DFT results

r²SCAN ΔSCF on r²SCAN+rVV10 geometries gives a surface Ru atom (bonded to O and 9 Ru, and to 2 C of the adsorbate; 0.9 Å below the adsorbate-free surface's top heavy atom; one of 2 alike) beside the adsorbed product of the step Ru(EtCp)2 → Ru(EtCp)* + EtCp* on O(2×2)/Ru(0001) surface with hcp-site O at 1/4 ML coverage (at a coverage of 0.99/nm²) (remark: its lab check passed, but had no case like this; the product may have lower forms) a core-level Ru 3d5/2 binding energy (from the Fermi level, calibrated to one measured line) of 280.09 eV, a core-level Ru 3d5/2 binding-energy shift (relative to the substrate's own line) of 0.10 eV, an initial-state part of the Ru 3d5/2 shift (relative to the substrate's own line) of 0.07 eV and a final-state (screening) part of the Ru 3d5/2 shift (relative to the substrate's own line) of 0.03 eV.

PBEsol ΔSCF on r²SCAN+rVV10 geometries predicts that a surface Ru atom (bonded to 6 Al and 4 Ru, and to S of the adsorbate; 0.1 Å above the adsorbate-free surface's top heavy atom; one of 2 alike) beside intact adsorbed MeSH on pristine RuAl(110) (at a coverage of 1.00/nm²) (remark: its lab check passed, but had no case like this; its calibration, in a metal, may not carry over; at best metastable, as a reacted form is lower) has a core-level Ru 3d5/2 binding energy (from the Fermi level, calibrated to one measured line) of 278.88 eV.